Calculated properties

AlN(0001) with every top Al capped, three quarters by OH and one quarter by H2O, recoil ejection of Al(OH) from the surface, kick along the outward normal to the group Al(OH) as a whole, which has 3 Al-N bonds to the surface and whose Al lies 2.28 Å below the highest atom, 1.00 nm² cell at 0 K, one trajectory after a recoil of 12.62 eV | r2SCAN molecular dynamics (remark: may be off, as the trajectory didn't conserve energy well) | restoring force on Al(OH) at 7.32 fs 5.34 eV/Å | restoring force on Al(OH) at 15.16 fs 6.75 eV/Å | restoring force on Al(OH) at 24.03 fs 6.19 eV/Å | restoring force on Al(OH) at 37.53 fs 4.49 eV/Å | restoring force on Al(OH) at 58.53 fs 1.08 eV/Å | restoring force on Al(OH) at 87.03 fs 0.51 eV/Å